{"formula": "Ag2MgSiSe3S", "sg": "Cm", "xc": "r2SCAN+rVV10", "net magnetization [μ_B/atom]": 0.00}
{"formula": "ZnFe2(AsO3)2(OH)2", "sg": "C2/m", "xc": "r2SCAN+U", "net magnetization [μ_B/atom]": 0.00}